First-principles data

| crystal | case | functional | remark | adsorption energy of the intact molecule, negative when bound [eV] |
|---|---|---|---|---|
| clean TiN (100) facet | TiBr4 adsorbed, 1.16 nm² supercell | r2SCAN+rVV10 | not checked against measurements | -4.35 |